When Ta at an interstitial site (Ta(i)) in MgZn3Se4 (#215) (chemically ordered alloy) is calculated with r²SCAN with HSE06 band edges (remark: a lower state may be missing), the zero-phonon line energy E_ZPL for capture of a hole by the defect with charge +1 is 1.96 eV, the lattice reorganization energy λ (h⁺ capture, initial q = +1) is 0.67 eV, the ⟨ħω⟩ (h⁺ capture, initial q = +1) is 17 meV, the lower bound on the Huang–Rhys factor S for hole capture in charge state +1 is 39.1, the classical energy barrier for hole capture by multiphonon emission at charge +1 is 0.62 eV and the spectral width of the emission at T = 300 K (h⁺ capture, initial q = +1) is 0.45 eV.
We ran HSE06 on a Sb dopant on an Al site (Sb(Al)) in GaAl3P4 (#215) (chemically ordered alloy) and found that its zero-phonon line energy E_ZPL for capture of a hole by the defect with charge +1 is 1.28 eV, its lattice reorganization energy λ (h⁺ capture, initial q = +1) is 0.28 eV, its ⟨ħω⟩ (h⁺ capture, initial q = +1) is 39 meV, its lower bound on the Huang–Rhys factor S for hole capture in charge state +1 is 7.2, its classical energy barrier for hole capture by multiphonon emission at charge +1 is 0.88 eV and its E_em (radiative h⁺ capture, initial charge +1) is 1.00 eV.